First-principles data

## amorphous InGaZnO4 of low density (5.53 g/cm³), O atom (bonded to 2 In, 1 Ga and 1 Zn at 1.88 to 2.26 Å), defect-free, quenched sample 5
LAK on r2SCAN geometries results
remark: such values missed their lab check; a learned potential made the glass; the sign means little, as η is near 1
quadrupole coupling C_Q of ¹⁷O: 2.86 MHz